Computed values

When Rb2LiAlF6 in Fm-3m (share: 45) is calculated with PBE0 with 45% exact exchange, the E_g (PBE0, α = 45%) is 13.19 eV.